Simulation summary

[r²SCAN] tetragonal manganese iron copper nitride Mn2FeCuN in P4/mmm: wavelength of the reflectance dip = 450 nm, R at the reflectance dip = 40 %
[r²SCAN] tetragonal Al2Cu2NiPtTi2 in P-4m2: wavelength of the reflectance dip = 430 nm, R at the reflectance dip = 40 %